Task: estimate the GGA-PBEsol result for Sr4Nb2TiPbO12 (space group P4/mmm) (remark: doubtful: the cell and its end members may not have kept one structure).
Answer: formation energy referenced to the P4/mmm phases of Sr2NbTiO6 and Sr2NbPbO6 21.68 meV per atom